{"compound": "CsTlZrF6", "space_group": "P312", "method": "r²SCAN", "incompressibility [GPa]": 15}
{"compound": "In2BN2P", "space_group": "Imm2", "method": "GGA-PBEsol", "incompressibility [GPa]": 137}